Hf2Cu2Zn15 (R-3m) by DFT-r2SCAN => ωp 4.23 eV, √⟨v_F²⟩ 6.28 ×10⁵ m/s, product of electrical resistivity ρ and carrier mean free path λ 18.1 ×10⁻¹⁶ Ω m², minimum plasma frequency 4.14 eV, plasma frequency along the direction where it is highest 4.42 eV, figure of merit ρλ along the optimal transport axis 17.1 ×10⁻¹⁶ Ω m²